DFT results

a-InGaZnO4 cooled at a rate of 270 × 10¹² K/s, In atom (bonded to 6 O at 2.13 to 2.36 Å), defect-free quenched configuration #7 | LAK on r2SCAN geometries (remark: such values missed their lab check, which had only other elements; a learned potential made the glass) | quadrupole coupling C_Q of ¹¹⁵In: -197 MHz